* NbAu4Ag (P4/mmm), (110) slab, 6.1 Å film: r2SCAN+SOC (remark: doubtful: it includes the strain energy of another functional's geometry) specific surface energy 1.37 J/m^2
* β-Cr2N (P-31m): rev-vdW-DF2 N(E) within ~0.4 eV of EF 1.091 states/eV per atom
* MgCd4S3Se2 (P1): DFT-HSE06 calculated maximum gap around the Fermi energy 1.830 eV, calculated HOMO-LUMO gap 1.830 eV
* MnAl5 (P2_1/m), tin on the aluminum site (SnAl) (site 4 of 4), 1 in 30: r2SCAN+SOC N(E) within ~0.4 eV of EF 0.454 states/eV per atom
* Co4PtNi (Pmm2), (110) slab, 8.2 Å film: DFT-HSE06 work function Φ 4.62 eV
* NiAs-type PtSn, iridium on the platinum site (IrPt), 1 in 16: DFT-PBEsol (remark: doubtful) N(E) within ~0.4 eV of EF 0.340 states/eV per atom
* Mg5TiIr6 (Immm), (001) slab, 13.0 Å film: DFT-PBEsol work function Φ 4.15 eV
* Ti3Co (Cmcm), neutral interstitial oxygen atom (O_i), 24-atom cell: DFT-PBEsol N(E) within ~0.4 eV of EF 1.172 states/eV per atom
* Al2B3As3Sb2 (Imm2), (010) surface, 5.6 Å film: rev-vdW-DF2 (remark: doubtful: the cells may differ in a second way, such as a distortion that only some of them made, so their differences needn't come from the stated change) N(E) within ~0.2 eV of EF 0.320 states/eV per atom
* YCuPbS3 (Pnma), antimony on the lead site (SbPb), 1 in 8: DFT-HSE06 (remark: doubtful: the cells may differ in a second way, such as a distortion that only some of them made, so their differences needn't come from the stated change) calculated maximum gap around the Fermi energy 1.212 eV, calculated HOMO-LUMO gap 1.212 eV
* ScNiC2, film, in (100) orientation,, about 8 Å thick: DFT-HSE06 calculated band gap 0.00 eV
* Tl3BO3 (P6_3/m), neutral oxygen-site vacancy (VO), 28-atom cell, from the pure elements: r2SCAN+rVV10 (remark: doubtful: it includes the strain energy of another functional's geometry) energy of formation 5.07 eV